Computed values

When NaCd2InS4 (space group Pmn21) is calculated with HSE06, the HSE06 Raman shift of the most intense line above 50 cm⁻¹ is 324 1/cm, the HSE06 differential Raman cross section per unit volume of the most intense peak above 50 cm⁻¹ is 86.5 10⁻⁹ per cm and steradian, the sum of HSE06 scattering efficiencies of all Raman peaks above 50 cm⁻¹ excluding longitudinal optical phonons is 359.7 10⁻⁹ per cm and steradian, the fraction of the total integrated Raman intensity in the strongest peak (HSE06) is 24 % and the HSE06 maximum zone-center phonon frequency without the non-analytical term correction is 329 1/cm.